Simulation summary

Within r2SCAN meta-GGA, vacancy-mediated Re diffusion in Os in P6_3/mmc (on Os's site, paired with a vacancy of Os) (remark: not checked against measurements) is found to have a migration barrier (within the (001) plane) of 3.24 eV, a upper bound on the migration barrier (in all three dimensions) of 3.37 eV, a top of the highest hop in which the guest moves (above the lowest guest-vacancy pair) of 3.11 eV and a solute-vacancy binding energy (positive if they attract) of -0.02 eV.
Within HSE06 hybrid DFT, monoclinic P21/c Hf0.25Zr0.75O2 with 6.25% cation-site Sr doping and 3.12% of O sites vacant for charge compensation (stress-free, one quasi-random Zr23Hf7Sr2O62 cell) (remark: not checked against measurements) is found to have a computed band gap (counting any defect levels) of 5.3 eV.
a 6-atom Mn cluster on bare InP(110) (lowest heaped or upright form) was studied in r2SCAN+rVV10, where its shortest Mn-Mn distance within the cluster equals 2.59 Å, its shortest distance to a surface P atom equals 2.39 Å, its net Bader charge on the cluster equals 3.00 e, its net Hirshfeld spin moment on the cluster equals 0.2 μB and its adhesion energy against the free cluster frozen in this shape (positive if bound) equals 10.95 eV.
Within r2SCAN ΔSCF on r2SCAN+rVV10 geometries, a C atom (bonded to 2 H, O and C) of intact adsorbed EtOH on bare (111)-oriented palladium surface (coverage 0.95 per nm²) (remark: not checked against measurements) is found to have a core-level C 1s binding-energy shift (relative to C bonded to 2 H, O and C in gaseous EtOH, after adding the adsorbate-free surface's work function) of -1.14 eV, an initial-state part of the C 1s shift (relative to C bonded to 2 H, O and C in gaseous EtOH, after adding the adsorbate-free surface's work function) of 1.28 eV and a final-state (screening) part of the C 1s shift (relative to C bonded to 2 H, O and C in gaseous EtOH, after adding the adsorbate-free surface's work function) of -2.42 eV.
Within ωB97M-V/C-PCM//B3LYP-D4, the aqueous cleavage of the Ge-Ge bond of Ge(OH)F2-GeH3 (a cluster model of germanium) by HF (3 further explicit waters, etchant at 1 mol/L, associative path) (remark: this method missed its lab check; ωB97M-V's barriers for Ge and SiGe are far above those from measured etch rates) is found to have a Gibbs energy barrier at 25 °C (largest rise from the reactants or any minimum reached first) of 201.5 kJ/mol and a log10 of the Eyring rate per bond in s⁻¹ (25 °C, 1 mol/L of etchant) of -22.5.
the reaction CH3OH* → CH3O* + H* on Rh(111) precovered with 1.9 (EtCp) per nm² (1.57 nm² cell) was studied in optB88-vdW//rev-vdW-DF2 (remark: not checked against measurements), where its reaction energy (each species adsorbed separately) equals 0.00 eV.
A Sb_N center in AlN (net spin 0 μB at charge 0 and 1 μB at charge -1) was studied in HISS (remark: from an extrapolated curve; such barriers missed their lab check, and real ones can be far lower), where its Marcus capture barrier (electron capture at charge 0) equals 0.14 eV.
A surface Ge atom (bonded to 3 Si, and to Hf of the adsorbate; 0.3 Å below the adsorbate-free surface's top heavy atom) beside intact adsorbed Hf(NMe2)4 on clean Si0.5Ge0.5(100)-p(2×2) with buckled dimers (coverage 0.82 per nm²) was studied in r2SCAN on r2SCAN+rVV10 geometries (remark: one random arrangement of the alloy; a bond of the surface opens), where its Bader charge of Ge (ground state) equals -0.51 e and its Bader charge of Ge (with the core hole, counting its charge) equals -0.97 e.
An O atom (bonded to 1 In and 2 Ga; 3.28 Å from the defect) at an O vacancy holding one H (charge -1; as H on metal; the missing O was bonded to 2 Ga and 1 Zn; nearest metals Zn at 1.6 Å, Ga at 1.7 Å, Ga at 1.9 Å, Ga at 3.2 Å and Ga at 3.2 Å) in a-In–Ga–Zn–O with cation ratio In:Ga:Zn = 1:4:1 was studied in LAK on r2SCAN geometries (remark: such values missed their lab check; a learned potential made the glass; metals trap two of the electrons, and in HSE06 such forms are almost never as stable as charge +1), where its quadrupole coupling C_Q of ¹⁷O equals 4.80 MHz.
An N atom (in a molecule with no bond to the surface; bonded to C and Mo; one of 2 alike) of intact adsorbed Mo(NtBu)2(NMe2)2 on hydroxylated alpha-phase Al2O3 (0001) with 15.3 × 10¹⁴ bridging OH groups per cm² (coverage 0.73 per nm²) was studied in HSE06 ΔSCF on r2SCAN+rVV10 geometries (remark: its lab check passed, but had no case like this), where its core-level N 1s binding energy (from the vacuum level of the adsorbate-free surface, calibrated to one measured line) equals 401.56 eV.
anatase TiO2 with boron replacing 3 of the titanium atoms and 1 boron interstitial in every 12 formula units (lowest arrangement found, stress-free, space group P1, the ideal anatase cell's axes a ≤ b) was studied in DFT (PBEsol) (remark: not checked against measurements; includes local shifts around the defects), where its mean polar displacement of Ti along a equals 0.133 Å, its mean polar displacement of Ti along b equals 0.013 Å, its mean polar displacement of Ti along c equals 0.071 Å and its ionic polarization from formal charges equals 22.3 μC/cm².
Within LAK on r2SCAN geometries, a Zn atom (bonded to 3 O; to 4 O without the defect; 2.50 Å from the defect) at an O vacancy holding two H (charge +2; as one H on metal and a hydroxyl; the missing O was bonded to 2 In and 2 Zn; nearest metals Zn at 2.2 Å, In at 2.2 Å, Zn at 2.3 Å, In at 2.6 Å and In at 2.9 Å) in amorphous In-Zn-O with In:Zn = 2:1 (remark: such values missed their lab check; a learned potential made the glass; includes a lasting rearrangement of the glass) is found to have a quadrupole coupling C_Q of ⁶⁷Zn of 45.7 MHz.
The surface step with line direction [0001] on the (10-10) plane of Co in P6_3/mmc (unreconstructed, terrace ending in a close pair of planes, one layer high, from the vicinal (3-1-20) surface with terraces 6.1 Å wide, lowest-energy edge termination in PBEsol, whose least coordinated atom is Co with 7 neighbours) was studied in LDA on rescaled PBEsol geometries (remark: such dipoles came out smaller than the few measured ones), where its step dipole moment per period (positive if it lowers the work function) equals 0.182 D.
F_i defect in amorphous In-Ga-Zn oxide, cation ratio In:Ga:Zn = 1:1:2 (mean over 3 sites with 1 In + 2 Zn around the defect's anion, Fermi level at the conduction band minimum, against ½F2) was studied in HSE06 hybrid DFT (remark: a learned potential made the glass; not checked against measurements), where its formation energy (charge -1) equals -3.44 eV.
Within HISS, the fluorine-on-oxygen substitutional defect in amorphous indium-gallium-zinc oxide (In:Ga:Zn molar ratio of 5:1:3) (at an O site originally bonded to Zn at 1.90 Å, Zn at 2.10 Å, In at 2.11 Å, In at 2.15 Å) (remark: a learned potential made the glass; not checked against measurements; one site in one model) is found to have a Fermi level, counted upwards from the conduction band minimum, at which the ion takes two electrons and parts into a neutral O vacancy and a distant ion (charge +1) of 0.58 eV.
An Au_Hf center in HfZrO4 in Pc (net spin 0 μB at charge +1 and 1 μB at charge 0) was studied in HISS (remark: the host also self-traps holes; such values missed their lab check), where its vertical emission energy if radiative (hole capture at charge 0) equals 0.11 eV and its vertical photoionization energy (hole release from charge +1) equals 3.67 eV.
loss of a C atom from CH3C* to the Co/Si-terminated CoSi2(110) surface, leaving CH3* + C* was studied in harmonic transition-state theory on RPBE//rev-vdW-DF2, where its log10 of the forward rate constant in s⁻¹ (200 °C) equals -8.7, its log10 of the forward rate constant in s⁻¹ (300 °C) equals -4.9, its log10 of the forward rate constant in s⁻¹ (400 °C) equals -2.2 and its log10 of the backward rate constant in s⁻¹ (300 °C, per site at unit coverages) equals 2.2.
Within HSE06 on r2SCAN geometries, an O atom (bonded to 4 Zn; 3.08 Å from the defect) at interstitial H (charge -1; as H on metal; nearest metals Zn at 1.6 Å, Zn at 1.7 Å, Zn at 2.4 Å, Zn at 2.4 Å and Zn at 3.0 Å) in amorphous Ga-Zn-O with Ga:Zn = 1:5 (remark: such values missed their lab check; a learned potential made the glass; usually not the lowest form at this charge; the sign means little, as η is near 1) is found to have a quadrupole coupling C_Q of ¹⁷O of 2.37 MHz.
A surface Cu atom (bonded to O, and to O of the adsorbate; 0.6 Å below the adsorbate-free surface's top heavy atom) beside intact adsorbed MeOH on clean (111)-oriented Cu2O surface (coverage 0.81 per nm²) was studied in r2SCAN on r2SCAN+rVV10 geometries (remark: another termination may be more stable; the surface is metastable, as it has a lower form; includes a rearrangement of the slab), where its Bader charge of Cu (ground state) equals 0.56 e and its Bader charge of Cu (with the core hole, counting its charge) equals 1.13 e.
Within HSE06 on r2SCAN geometries, an O atom (bonded to 2 In and 2 Ga; 2.89 Å from the defect) at interstitial H (charge +1; as a hydroxyl; nearest metals Ga at 2.4 Å, In at 2.6 Å, Ga at 2.7 Å, Ga at 2.7 Å and In at 3.2 Å) in a-In–Ga–Zn–O with cation ratio In:Ga:Zn = 3:2:1 (remark: such values missed their lab check; a learned potential made the glass) is found to have a quadrupole coupling C_Q of ¹⁷O of 3.11 MHz.
Within r2SCAN+rVV10, 2H-MoS2 (space group P63/mmc) with Fe replacing 4.17% of the Mo atoms (7.7×10²⁰ cm⁻³) (bulk layered crystal, periodic array of neutral dopants, at the undoped r2SCAN+rVV10 lattice, site symmetry mm2) (remark: not checked against measurements; another form is close in energy, and other methods may prefer it) is found to have a mean linear lattice strain if the cell were freed of -0.071 %, a lattice strain along c if the cell were freed of -0.200 %, a lattice strain perpendicular to c if the cell were freed of -0.006 %, a linear lattice strain per dopant density of -0.93 Å³ and a computed change in the band gap from the dopants' lattice strain alone of -0.011 eV.
Within HSE06 hybrid DFT, near-interface Al_In plus F in an a-HfO2/a-In2O3 stack (0.3 Å into the amorphous In2O3 from interface 1) (remark: one site in one model; the passivant doesn't stay bonded at the defect; not checked against measurements) is found to have a binding energy (positive if bound) relative to interstitial F 5.8 Å into the amorphous In2O3 (Fermi level at mid-gap of amorphous In2O3) of -0.32 eV and a binding energy (positive if bound) relative to interstitial F 5.8 Å into the amorphous In2O3 (Fermi level at the CBM of amorphous In2O3) of -0.32 eV.
an As dangling bond (backed by two Ga and one Al) near the interface of Al2O3 on As-terminated GaAs(001) (1.0 Å into the GaAs from interface 2, the lower As-terminated (001) face of GaAs against Al2O3, total charge 0, reaction: As-H + H2O → As-OH + H2) was studied in HSE06 hybrid DFT (remark: one path at one site in one model; not checked against measurements), where its energy of the initial state relative to the neutral passivated site alone and H2O in the gas equals 0.17 eV and its energy of the final state relative to the neutral passivated site alone and H2O in the gas equals 0.00 eV.
An H atom (neighbours Ga at 1.54 Å (which has 4 O), In at 2.12 Å (4 O); nearest O at 2.13 and 2.60 Å) at an O vacancy with two H 3.5 and 4.1 Å away (charge 0; as two H on metals; the missing O was bonded to 1 In and 2 Ga; the metals nearest to the vacant site are Ga at 2.0 Å, In at 2.0 Å, Ga at 2.3 Å, In at 3.0 Å and In at 3.5 Å) in amorphous In-Ga oxide (In:Ga = 1:2) was studied in HSE06 on r2SCAN geometries (remark: such values missed their lab check, which had only other elements; a learned potential made the glass), where its quadrupole coupling C_Q of ²H equals 0.084 MHz and its field-gradient asymmetry η equals 0.19.